First-principles data

Calculations on PF2O(ads) → PFO(ads) + F(ads) on the Rh(100) surface with rev-vdW-DF2 yield a length of the breaking P-F bond in the transition state of 2.19 Å, a ν‡ (magnitude of the imaginary frequency, fixed slab) of 189 cm-1, a net Bader charge of the adsorbate at the transition state of -0.65 e and a zero-point energy correction to the forward activation energy of -0.04 eV. With DFT-r2SCAN, we obtain for heavily doped SiGe (F-43m) with 1.56% substitution of Ge by Se ([Se] = 3.7×10²⁰ cm⁻³) (long-range-ordered alloy, regularly spaced neutral dopants, constrained to the pristine r2SCAN cell, no SO coupling) (remark: not checked against measurements; its carriers are neither clearly free nor bound; the conduction band edge is ill-defined) a change in energy on doping of the lowest level arising from the conduction band edge splitting of -0.187 eV, a spectral weight of the lowest CBM-derived level of 50 %, a conduction band edge shift ΔE_c on doping (second-lowest split level) of 0.046 eV, a CB-edge spectral weight in the 2nd-lowest split level of 25 %, a doping-induced shift of the third-lowest CBM sublevel of 0.199 eV and a percentage spectral weight of the third-lowest split CBM level of 24 %. With DD-PBE0 on HSE06 geometries, we obtain for iridium incorporated on the indium sublattice in bixbyite In2O3 in Ia-3, #206 (charge +1, spin 1/2, on the In site with 6 O at a mean 2.18 Å, about Ci symmetry, nucleus: Ir with 6 O at 2.00 to 2.06 Å, part of the defect and with the most spin) an atomic spin population (Voronoi partitioning) of 0.735 electrons. Calculations on the etch step (*Si)Ge(OH)3 + H2O(g) + H2O(g) → *SiH + Ge(OH)4(g) + H2O(g) (H2O breaking the last Ge-Si back bond, with a second H2O as the proton's relay; once the site has reacted with 2 H2O) on (100) surface of Si0.5Ge0.5 in the 2×1 reconstruction with one H at each end of every dimer (reaction site: Ge, initial bonds to O: 1.78, 1.79 and 1.80 Å, to Si: 2.39 Å, bond broken: 2.39 Å, cell area: 1.22 nm²) with RPBE//r2SCAN+rVV10 (remark: not checked against measurements; may include the relief of strain in an etched pit; one random arrangement of the alloy) yield an overall reaction energy (isolated reactants to isolated products) of -0.51 eV, an E(adsorbed products) − E(separated reactants) of -0.42 eV and an energy change on desorption of both gaseous product molecules of -0.09 eV. With ωB97M-V/SMD//B3LYP-D4 with 12 explicit outer waters, we obtain for aqueous-phase [Ga(NH2OH)3(H2O)3]3+ (octahedral, singlet, ligand bound by 3 O on N, protonated at amine N ×3; ligand, in any protonation state: hydroxylamine) a summed IAO partial charge of the outer waters of 0.64 e. With LC-ωPBE-D3(BJ)/SMD//B3LYP-D4, we obtain for the aqueous cleavage of the Si-O bond of Si(OH)3-OSn(OH)3 (a cluster model of a silicate of Sn) by OH⁻ (3 further explicit waters, etchant at 1 mol/L, associative path) (remark: this method missed its lab check; the metal has fewer neighbors than in many solids, so may react far more easily than its film; the metal may hold too few waters; forms with a further bridge, which can be much lower, were left out) a free energy of activation ΔG_act (25 °C, max. rise from reactants or any prior minimum) of 71.0 kJ/mol and a log10 of the Eyring rate constant per bond (s⁻¹) at 25 °C and 1 M etchant of 0.3. With HSE06-D3(BJ)//r2SCAN+rVV10 with a CCSD(T) cluster correction, we obtain for the etch step (*N)2(*NH)SiH + HF(g) + HF(g) → (*N)(*NH)SiHF + *NH + HF(g) (HF breaking the Si-N back bond (to *N), with a second HF as the proton's relay) on β-Si3N4(0001) with 6.0 × 10¹⁴ Si-H and 6.0 × 10¹⁴ NH cm⁻² (periodic slab with a lateral area of 1.50 nm²) (remark: not checked against measurements; a better way to the gas may need less) an E_des of the gaseous product of 0.33 eV. With RPBE, we obtain for Si substituting for Al at the coincidence interface of Al3Sc(111) with Si-terminated 3C-SiC(111) (1 solute per 1.16 nm², 4:13 surface unit cell match, twist angle 13.9°, SiC strain 4.1% and 4.1%) (remark: not checked against measurements; an idealized interface, with no sites tried inside the SiC) a ΔE_seg for the lowest-energy segregation site, bulk Al3Sc substitutional reference (negative = attractive) of -0.37 eV. Calculations on an isolated Ti adatom at the A step of stepped Mg(0001) (square microfacet) with r2SCAN+rVV10 (remark: this method missed its lab check on metal adatoms; the adatom is metastable, as it's lower once it enters or rearranges the surface) yield an adsorption energy at the base of the step, with respect to an isolated atom (negative means binding) of -2.908 eV. Calculations on silicon incorporated on the germanium sublattice paired with aluminum incorporated on the germanium sublattice in quartz-type GeO2 (charge 0, spin 1/2, about C1 symmetry, nucleus: Ge with 4 O at 1.73 to 1.75 Å, 3.72 Å from the atom with the most spin) with r2SCAN on HSE06 geometries (remark: HSE06, which gave the structure, may spread the hole too far; the isotropic part lacks core polarization) yield an a_iso(⁷³Ge) of 0.82 MHz and a b(⁷³Ge) (hyperfine tensor with A∥ = a + 2b) of -0.05 MHz. With ωB97M-V/SMD//B3LYP-D4 with no outer waters, we obtain for the aqueous conversion of [WO2(C2HO4)(C2O4)(H2O)]⁻ (distorted octahedral, singlet, ligand bound by 3 carboxyl O, protonated at carboxyl O) to [WO2(C2HO4)(C2O4)]⁻ (octahedral, singlet, ligand bound by 4 carboxyl O, protonated at carboxyl O) (balanced by liquid water; ligand, in any protonation state: oxalate) (remark: not checked against measurements) a ΔG⦵ at 25 °C of -12.8 kJ/mol. With DFT-PBEsol, we obtain for antipolar Pbca-ZrO2 with 6.25% of the host cations replaced by silver and 4.69% of the oxygen sites left vacant to compensate (fully relaxed Zr30Ag2O61 supercell, one special quasi-random structure) (remark: not checked against measurements) a shortest lattice parameter of the pseudocubic cell of 5.013 Å, a second-longest pseudocubic lattice parameter of 5.118 Å and a max(a_pc, b_pc, c_pc) of 5.244 Å. With PBEsol on HSE06 geometries, we obtain for sulfur incorporated on the oxygen sublattice paired with calcium incorporated on the hafnium sublattice in monoclinic HfO2 in P2_1/c, #14 (charge +1, spin 1/2, on the O site with 3 Hf at a mean 2.08 Å, about C1 symmetry, nucleus: S with 1 O at 1.64 Å, 2 Hf at 2.50 to 2.60 Å and 1 Ca at 2.68 Å, part of the defect and with the most spin) (remark: this charge is never the stable one) an atomic spin population (Voronoi partitioning) of 0.437 electrons. Calculations on the 11 O atoms (those within 4 Å of the defect) at an O vacancy (charge 0; the missing O was bonded to 2 Ga and 2 Zn; nearest metals Ga at 1.2 Å, Ga at 1.6 Å, Zn at 2.4 Å, Zn at 2.4 Å and Zn at 3.4 Å) in amorphous gallium zinc oxide with an atomic Ga:Zn ratio of 1:1 with DFT-r2SCAN (remark: not checked against measurements; a learned potential made the glass) yield a site-averaged initial-state O 1s CLBE shift relative to the same sites without the defect of 0.03 eV. Calculations on a surface Ni atom (bonded to 4 Si, and to N of the adsorbate; 0.4 Å above the adsorbate-free surface's top heavy atom) beside intact adsorbed HfCp(NMe2)3 on clean NiSi(010) (Pnma setting, b the shortest axis) (adsorbate coverage of 0.44 per nm²) with r2SCAN+rVV10 (remark: the thin slab distorts; the surface is metastable, as it has a lower form) yield a smallest bonded Ni–Si distance of 2.34 Å, a Ni-Si bond length (max) of 2.39 Å and a substrate–adsorbate bond distance d(Ni–N) of 2.08 Å. Calculations on the aqueous cleavage of the Si-Si bond of Si(OH)3-SiH(SiH3)2 (a cluster model of silicon) by HF (3 further explicit waters, etchant at 1 mol/L, associative path) with PBE0-D3(BJ)/SMD//B3LYP-D4 (remark: this method missed its lab check; in ωB97M-V/SMD it lies below a neighboring minimum, so is no barrier from that side) yield a ΔG‡ for H transfer via TS3 measured from the separated reactants at 25 °C of 33.2 kJ/mol. Calculations on Al(iPr-amd) adsorbed on Al/Cu-terminated θ-CuAl2(101) (iPr-amd: N,N'-diisopropylacetamidinate) with rev-vdW-DF2 yield a net adsorbate charge (Bader partitioning of the electron density) of 0.54 e, an adsorption-induced work function change at a coverage of one adsorbate per 1.88 nm² of -0.83 eV and a highest harmonic vibrational frequency of the adsorbate of 3095 cm-1. Calculations on the reaction Zr-O + NH3 → Zr-NH2 + H-O of one molecule with one Zr-O bond in Zr2Al2O7 glass (at one 2.03 Å bond picked for a low transition state and for a low product, with the attacked Zr bonded to 7 O, and the leaving O to 1 Al and 2 Zr at angles of 104° and 129° to the bond, before the molecule comes) with r2SCAN+rVV10 (remark: a learned potential made the glass) yield an atoms-in-molecules (AIM) charge on the Zr undergoing attack of 2.66 e and an atoms-in-molecules (AIM) net charge of the leaving oxygen of -1.46 e. Calculations on vacancy-mediated indium diffusion in HfN in Fm-3m, #225 (occupying the N lattice site, associated with a missing N atom) with DFT-r2SCAN yield a q_Bader(In) at the transition state of -1.59 e, a magnetic moment of In at the transition state of 0 μB, a defect relaxation volume in the saddle-point configuration of 29.3 Å3, a minimum In-Hf distance at the transition state of 2.47 Å and a minimum In-N distance at the transition state of 3.06 Å. With r2SCAN+rVV10, we obtain for a shorted capacitor of wurtzite ZnO (0001) between Ti(0001) electrodes (8 cation planes thick, hcp Ti strained to fit the film, single domain, at the interface that the polarization points away from) (remark: not checked against measurements; an electrode reconstructed; an interface reacted) a distance between the film's outermost cation plane and the first electrode plane of 2.77 Å, a Δz_buckling (first electrode layer) of 1.25 Å, an electrode Bader charge (half nearest the interface) of 16.54 e/nm², a Bader atomic charge averaged over the film's outermost O atoms of -1.36 e and a Δz_max of the film's O beyond its outermost cations of 4.06 Å. Calculations on a Zn atom (neighbours O at 1.94, 2.01 and 2.05 Å; H at 1.64 Å; nearest metal In at 3.10 Å; 1.64 Å from the defect) at an O vacancy with one H 4.0 Å away (charge -1; as H on metal; the missing O was bonded to 2 In and 2 Zn; the metals nearest to the vacant site are Ga at 1.6 Å, In at 1.6 Å, Zn at 2.1 Å, Ga at 3.2 Å and Zn at 3.4 Å) in amorphous In-Ga-Zn oxide (In:Ga:Zn = 3:1:1) with DFT-r2SCAN (remark: such values missed their lab check; a learned potential made the glass; it may ionize in a larger cell; metals trap two of the electrons, and in HSE06 such forms are almost never as stable as charge +1; the sign means little, as η is near 1) yield a C_Q (e²qQ/h) of ⁶⁷Zn of 18.7 MHz and a η_Q of 0.93. With RPBE//r2SCAN+rVV10, we obtain for a neutral Sn atom on C's site in H-terminated C(001)-2×1 diamond (1.01 nm² slab cell) (remark: r2SCAN+rVV10 missed its lab check; includes a rearrangement of the surface) a ΔE_seg (L9 → L1, surface layer), <0 favourable of -9.62 eV, a segregation energy from the ninth to the second atomic layer, negative if favourable of -6.39 eV, a segregation energy from the ninth to the third atomic layer (between the dimer rows), negative if favourable of -3.62 eV, a segregation energy to the 3rd atomic layer from the 9th, under a dimer row (negative = energetically favored) of -0.70 eV, an energy of the atom in the fourth layer between the dimer rows relative to the ninth layer of -2.21 eV and a segregation energy from the ninth to the fourth atomic layer (under a dimer row), negative if favourable of 1.26 eV. Calculations on the reaction HCOOH* → HCO* + OH* on Ru(0001) precovered with 1.3 (Cp) per nm² (1.59 nm² cell) with RPBE//rev-vdW-DF2 (remark: an adsorbed state may be short-lived) yield a reverse reaction barrier with respect to separately adsorbed products of 0.73 eV. Calculations on Al on Ge's site next to Al on Ge's site in diamond-cubic Ge in Fd-3m (net spin 0 μB at charge 0 and 1 μB at charge -1) with DFT-HSE06 (remark: the pair isn't bound at some charges; one charge would lose its carrier to a band; such energies were too low in their lab check) yield an E_em for electron capture at q = 0 (vertical, if radiative) of 0.70 eV and a vertical valence-band-to-defect transition energy, initial charge 0 of 0.09 eV. With DFT-r2SCAN, we obtain for a silicon monovacancy paired with vanadium incorporated on the silicon sublattice in 4H-SiC (Si(h) and Si(k) sites, total magnetization 1 μ_B (q = -2) and 0 μ_B (q = -3)) (remark: the spin is unsure; may be a broken-symmetry spin state; such values missed their lab check) a PL FWHM (0 K, hole capture, initial charge -3) of 0.34 eV. With CCSD(T)//ωB97X-D3(BJ), we obtain for gaseous MgCl(OtBu) (name: (tert-butoxo)chloromagnesium) (remark: not checked against measurements) a vertical IE of 9.72 eV, an adiabatic ionization potential of 9.19 eV, a vertical electron affinity (VEA) of 0.23 eV, an adiabatic electron affinity (AEA) of 0.75 eV and an anion vertical detachment energy of 1.65 eV. With ωB97X-D3(BJ), we obtain for the gas-phase ligand exchange RhCl3 + BBr3 → RhBrCl2 + BBr2Cl (remark: a ground state's spin is unsure) a singlet TS entropy with respect to the isolated reactants (step 2 of 2, 298 K, 1 bar) of -188.7 J/(mol K) and a ΔZPE‡ relative to separated reactants (singlet path, step 2 of 2) of 3.0 kJ/mol. Calculations on the gas-phase dissociative ionization e⁻ + Mg(EtCp)F → MgF + EtCp⁺ + 2 e⁻ with r2SCAN-D4//ωB97X-D3(BJ) (remark: not checked against measurements; a ground state's spin is unsure) yield a thermodynamic threshold energy at 0 K of 11.04 eV. With r2SCAN+rVV10//rev-vdW-DF2, we obtain for the reaction Hf(CH3O)(MeCp)(CH3)* → Hf(CH3O)(MeCp)* + CH3* on Si-terminated HfSi(210) (axes b < c < a) (remark: the same calculation in rev-vdW-DF2 missed its lab check) an energy barrier for the surface reaction from the adsorbed initial state of 1.02 eV. Calculations on tungsten interstitial in amorphous GeSe (charge state q = +3, lowest-energy site per supercell, averaged over supercells) with DFT-r2SCAN (remark: a learned potential made the glass) yield a q_Bader(W) of 1.02 e and a total spin moment of the cell of 1 μB. Calculations on the transition state of the gas-phase reaction MoH2Cp2 + Si(CH3)(OSiH3)3 → MoH2(CH3)Cp + Si(OSiH3)3(cyclo[CHCHCHCHCH]) (singlet path, step 1 of 2; second reactant: a molecular model of a methyl; surface modeled: a low-k organosilicate) with ωB97X-D3(BJ) yield an unsigned imaginary frequency ν_i of 173 cm-1, a Mo–Si bond length (additional bond between the reactants) of 2.74 Å, a MBO of the extra Mo–Si bond between the two reactants of 0.44, a H–Si bond length (additional bond between the reactants) of 1.69 Å, a MBO of the extra H–Si bond between the two reactants of 0.38 and a Hirshfeld fragment charge (first reactant) of 0.22 e. Calculations on H2 adsorbed on Si-terminated IrSi(011) (axes b < a < c) precovered with 7.6 Si per nm² (simulation cell of 1.57 nm² in the surface plane) with rev-vdW-DF2 (remark: this method missed its lab check on clean surfaces) yield an E_ad (negative = bound) of -0.08 eV and a change in E_ads with respect to the pristine surface (positive = less strongly bound) of -0.02 eV.